DFT results

Compound	System	Functional	Remark	Result
an O vacancy near the interface of amorphous SiO2 on monolayer MoS2	3.5 Å into the amorphous SiO2 from interface 2, at a site bonded to 2 Si	HSE06+D3(BJ)	one site in one model; a metastable level; includes a wider rearrangement of the stack; not converged with the cell's size; this method missed its lab check	(+1/0) charge transition level above the a-SiO2 VBM 2.77 eV; separation between the amorphous SiO2 conduction-band edge and the +1/0 trap level, E_C − E_t 4.70 eV
interstitial C near the interface of nitrided SiO2 on the polar faces of 4H-SiC	0.6 Å into the amorphous SiO2 from interface 2, the C face, (000-1), of 4H-SiC against nitrided SiO2, bonded to 1 C + 3 Si at charge +2, bonded to 1 C + 2 Si at charge -4	hybrid DFT (HSE06)	one site in one model; one charge is only metastable; includes a wider rearrangement of the stack; its rebonding leaves an atom further out short of a bond; the defect moves or rebonds away from this site; not converged with the cell's size; this method missed its lab check	(-2/-3) charge transition level above the a-SiO2 VBM 5.55 eV; separation between the amorphous SiO2 conduction-band edge and the -2/-3 trap level, E_C − E_t 1.92 eV; (-3/-4) charge transition level above the VBM of 4H-SiC 4.32 eV; -3/-4 ionization level below the CBM of 4H-SiC -1.18 eV; (-3/-4) charge transition level above the a-SiO2 VBM 6.59 eV; separation between the amorphous SiO2 conduction-band edge and the -3/-4 trap level, E_C − E_t 0.88 eV